DFT results

crystal & symmetry & system & theory & a-axis κ$_{ph}$ within one 100 nm crystallite [W m-1 K-1] & lattice contribution to the thermal conductivity along b within one grain of size 100 nm [W m-1 K-1] & c-axis κ$_{ph}$ within one 100 nm crystallite [W m-1 K-1] \\
\hline
Y3ScS6 & R-3 & at 300 K & r2SCAN meta-GGA & 2.9 & 2.9 & 2.5 \\
jeppeite (K2Ti6O13) & C2/m & at 300 K & r2SCAN meta-GGA & 2.0 & 4.6 & 3.1 \\
tetragonal BaPd$_2$O$_3$ & I4$_1$/amd, no. 141 & at 300 K & r2SCAN meta-GGA & 3.0 & 3.0 & 2.1 \\
orthorhombic Yb(SeO$_3$)Cl & Pnma, no. 62 & at 300 K & r2SCAN meta-GGA & 0.80 & 2.3 & 1.4 \\